* Ruddlesden–Popper Sr₃Ti₂O₇ (I4/mmm): DD-RSH-CAM with spin-orbit coupling calculated energy by which the lowest direct gap exceeds the band gap with the DD-RSH-CAM functional 0.32 eV
* Sr3Al3Ge2SbO14 (P321): DD-RSH-CAM with spin-orbit coupling calculated energy by which the lowest direct gap exceeds the band gap with the DD-RSH-CAM functional 0.08 eV
* Ag₃AsSe₄ (Pmn2₁): DD-RSH-CAM with spin-orbit coupling calculated energy by which the lowest direct gap exceeds the band gap with the DD-RSH-CAM functional 0.00 eV
* stannite Cu₂ZnGeS₄: DD-RSH-CAM with spin-orbit coupling calculated energy by which the lowest direct gap exceeds the band gap with the DD-RSH-CAM functional 0.00 eV
* zinc-blende AlAs (F-43m): DD-RSH-CAM with spin-orbit coupling calculated energy by which the lowest direct gap exceeds the band gap with the DD-RSH-CAM functional 0.86 eV
* ordered In₁.₅Al₀.₅O₃ (R-3): DD-RSH-CAM with spin-orbit coupling calculated energy by which the lowest direct gap exceeds the band gap with the DD-RSH-CAM functional 0.16 eV
* Ca3Al2Si3O12 (Ia-3d): DD-RSH-CAM calculated energy by which the lowest direct gap exceeds the band gap with the DD-RSH-CAM functional 0.00 eV
* As₄Se₅ (P2₁): DD-RSH-CAM with spin-orbit coupling calculated energy by which the lowest direct gap exceeds the band gap with the DD-RSH-CAM functional 0.00 eV
* ScAsO4 (I41/a): DD-RSH-CAM with spin-orbit coupling calculated energy by which the lowest direct gap exceeds the band gap with the DD-RSH-CAM functional 0.23 eV
* famatinite-type In₀.₂₅Ga₀.₇₅P: DD-RSH-CAM with spin-orbit coupling calculated energy by which the lowest direct gap exceeds the band gap with the DD-RSH-CAM functional 0.00 eV
* löllingite-type RuAs₂: DD-RSH-CAM with spin-orbit coupling calculated energy by which the lowest direct gap exceeds the band gap with the DD-RSH-CAM functional 0.61 eV
* CuGa2AsTe2 (I-4m2): DD-RSH-CAM with spin-orbit coupling calculated energy by which the lowest direct gap exceeds the band gap with the DD-RSH-CAM functional 0.00 eV